First-principles data

crystal & symmetry & system & functional & remark & work function [eV] \\
\hline
Lu-Ir-Al compound LuIrAl & P$\bar{6}$2m & (10$\bar{1}$0)-oriented surface, slab thickness = 17.9 Å & TASK & - & 2.77 \\
Ba-Cd compound Ba$_2$Cd & I4/mmm & (110)-oriented surface, slab thickness = 17.8 Å & r²SCAN+SOC & - & 2.48 \\
Ni-Cu-Zn compound NiCu$_2$Zn$_3$ & P4/mmm & (110)-oriented surface, slab thickness = 7.6 Å & vdW-DF3-opt1 & - & 4.67 \\
rubidium superoxide(010) surface & C2/c & slab thickness = 6.8 Å & r2SCAN meta-GGA & - & 3.61 \\
Ti-W-Ir compound Ti$_3$WIr$_2$ & - & film with its surfaces parallel to the (110) planes, film thickness ~9 Å, {110}-oriented with respect to the parent cubic axes, Co in place of the outermost Ir & rev-vdW-DF2 & - & 4.32 \\
Nb-Ru compound Nb$_5$Ru$_3$ & P4/mmm & (110)-oriented surface, slab thickness = 6.7 Å & WC & - & 4.02 \\
ZrTa3Ga2 & Fmm2 & (110) surface, 8.9 Å film & BEEF-vdW & - & 4.18 \\
ordered W$_{1.5}$Mo$_{1.5}$Al(10$\bar{1}$0) surface & R32 & slab thickness = 4.0 Å & HISS & - & 4.36 \\
copper manganese selenide (Cu$_4$MnSe$_4$) & I$\bar{4}$2m & (001)-oriented surface, slab thickness = 11.1 Å & HSE06 hybrid DFT & doubtful: this k-mesh is coarse for a metal & 4.76 \\
Bi2SbTe & R-3m & (11-20) surface, 11.5 Å film & rev-vdW-DF2 & doubtful & 4.43 \\
manganese copper germanide (Mn$_3$Cu$_4$Ge$_2$) & - & film with its surfaces parallel to the (10$\bar{1}$0) planes, about 12 Å thick, orientation given in the ordered crystal's axes, with palladium in place of the outermost copper & r2SCAN meta-GGA & - & 4.47 \\
yttrium tungsten boride (YWB$_4$) & Pbam & (010)-oriented surface, slab thickness = 11.6 Å & N12-SX & doubtful: the k-mesh, or the interpolation on it, may be too coarse & 4.32 \\
Mg4YPt5 & P4/mmm & (101) surface, 9.8 Å film & mBEEF & - & 3.99 \\
La-Cu-Sn compound La$_8$CuSn$_2$ & P$\bar{1}$ & (010)-oriented surface, slab thickness = 12.9 Å & SG4 & - & 3.09 \\
Ba-Ag-In compound Ba$_4$AgIn & P4/mmm & (101)-oriented surface, slab thickness = 15.9 Å & SOGGA & - & 2.23 \\
Hf-Pd-In compound Hf$_2$Pd$_3$In & P$\bar{3}$m1 & (10$\bar{1}$0)-oriented surface, slab thickness = 12.0 Å & WC & - & 3.92 \\